First-principles data

Q: What does r²SCAN give for the (010) surface of beta-MoB [Cmcm] (ending in Mo over B)?
A: The outward relaxation of surface Mo atoms relative to the slab center is -0.11 Å.

Task: estimate the r²SCAN result for the BaCaMgF6 (10-10) surface [P-31c] (top layer Ca (out of CaMg), then 2 F, 2 F, Mg (out of CaMg) and 2 F).
Answer: outward relaxation of surface Ca atoms relative to the slab center -0.22 Å

Task: estimate the r2SCAN+rVV10 result for the CuHg2GaTe4 (001) surface [I-42m] (top layer a half-occupied layer of Hg, then 2 Te).
Answer: outward relaxation of surface Hg atoms relative to the slab center -1.36 Å

Task: estimate the r2SCAN+rVV10 result for the Sb2AsS2 (100) surface [C2/m] (top layer Sb, then S and AsS).
Answer: outward relaxation of surface Sb atoms relative to the slab center -0.47 Å

Q: What does r²SCAN give for the (211) surface of cubic PbTiO3 [Pm-3m] (ending in half a plane of O over PbTiO)?
A: The outward relaxation of surface O atoms relative to the slab center is 0.43 Å.

Q: What does r²SCAN give for the Sr2VN3 (001) surface [C2/c] (top layer N, then Sr)?
A: The outward relaxation of surface N atoms relative to the slab center is -0.10 Å.

Task: estimate the r²SCAN result for the Ca2Pt6B (111) surface [Fm-3m] (top layer CaPt3, then B).
Answer: outward relaxation of surface Ca atoms relative to the slab center 0.38 Å and outward relaxation of surface Pt atoms relative to the slab center -0.11 Å

Q: What does r2SCAN+U give for the RbCrV2O7 (11-2) surface [P2/c] (top layer a half-occupied layer of O, then a half-occupied layer of O and O)?
A: The outward relaxation of surface O atoms relative to the slab center is 0.01 Å.

Q: What does r²SCAN give for the (100) surface of Heusler ScPd2Al [Fm-3m] (ending in half a plane of Pd over ScAl)?
A: The outward relaxation of surface Pd atoms relative to the slab center is -0.22 Å.

Task: estimate the r²SCAN result for the SbO2 (010) surface [Pnna] (top layer a half-occupied layer of Sb, then O).
Answer: outward relaxation of surface Sb atoms relative to the slab center -0.57 Å

Q: What does r²SCAN give for the PrCoGa (101) surface [Pnma] (top layer Pr, then Ga)?
A: The outward relaxation of surface Pr atoms relative to the slab center is -0.06 Å.

Task: estimate the r²SCAN result for the UTeS (100) surface [Pnma] (top layer U, then S).
Answer: outward relaxation of surface U atoms relative to the slab center -0.43 Å

Q: What does r²SCAN give for the ordered In0.5Al0.5P (110) surface [I-42d] (top layer P, then InAl)?
A: The outward relaxation of surface P atoms relative to the slab center is 0.18 Å.

Task: estimate the r²SCAN result for the GdBiO4 (001) surface [P21/c] (top layer O, then GdO).
Answer: outward relaxation of surface O atoms relative to the slab center 0.00 Å

Q: What does r²SCAN give for the Y4CN (011) surface [Imma] (top layer a half-occupied layer of C, then 3 Y)?
A: The outward relaxation of surface C atoms relative to the slab center is -0.51 Å.

Q: What does r2SCAN+rVV10 give for the YbCd2Sb2 (0001) surface [P-3m1] (top layer Cd, then Sb)?
A: The outward relaxation of surface Cd atoms relative to the slab center is -0.32 Å.